B solute at the Mo(110)∥BLG coincidence-lattice interface, a single solute atom per 1.12 nm², 16:22 in-plane cell ratio, misoriented by 6.2°, graphene strained -0.1%/-2.6% by r2SCAN+rVV10 (remark: not checked against measurements; an idealized interface, with no sites tried inside the graphene) -> minimum segregation energy over all sites, relative to an interstitial site in bulk Mo (negative if bound) -2.15 eV